DFT results

We ran r2SCAN meta-GGA on W substituting for Ru at the Σ9 (221)[1-10] symmetric tilt grain boundary in CsCl-type RuAl (substituting on the most open Ru site, one solute atom per 0.80 nm²) (remark: not checked against measurements) and found that its energy change on moving the solute from a substitutional site in bulk RuAl to the segregation site is 0.44 eV.

When Cl on the Al site at the coincidence interface between RuAl(110) and O-terminated α-quartz SiO₂(0001) (area per solute 1.26 nm², supercell with 10:6 surface cells, rotation angle 0°, in-plane strains in SiO₂ of 1.1% and -1%) is calculated with GGA-PBEsol (remark: not checked against measurements; an idealized interface, with no sites tried inside the SiO2; the partner has distorted; the interface was relaxed in a higher electronic state; the solute relaxes over 1 Å off that site), the energy change on moving the solute from a substitutional site in bulk RuAl to the most stable segregation site is -3.71 eV.

When Al substituting for Ru at the coincidence interface of RuAl(110) with N-terminated TiN(111) (most open Ru site occupied by an antisite, 1 antisite/1.64 nm², supercell of 13:21 surface cells, relative rotation 11.3°, strain in TiN 1.7% and -1.2%) is calculated with r2SCAN meta-GGA (remark: not checked against measurements; an idealized interface, with no sites tried inside the TiN), the energy change on moving the solute from a substitutional site in bulk RuAl to the segregation site is -0.10 eV.